Calculated properties

formula, symmetry, case, experiment, functional, result
fluorite-type chromium(IV) oxide, Fm3̄m, -, CrO2 (P42/mnm): formation enthalpy = -582 kJ/mol (298 K), PBE, energy of formation -1.61 eV/atom
ZrSiO₄ (zirconium(IV) silicate), I4₁/amd, (100) in-plane biaxial strain of -1.5%, "unstrained ZrSiO4 (body-centred tetragonal, I41/amd): band gap = 6.5 eV (approximate experimental value)", rev-vdW-DF2, computed band gap 4.57 eV